DFT results

We ran LDA on ordered Ga₀.₅Al₀.₅As₀.₅Sb₀.₅ (space group P3m1) and found that its ΔE_f is -0.19 eV/atom.
We ran PBE on NiHoAs (space group P6₃/mmc) and found that its ΔE_f is -1.06 eV/atom.
We ran LAK on NbAlPb₂O₆ (space group P4/mmm) and found that its ΔE_f is -2.41 eV/atom.
We ran PET-OMat-S (machine-learned potential) on ZnHg₂Te₃ (space group C2) and found that its ΔE_f is -0.19 eV/atom.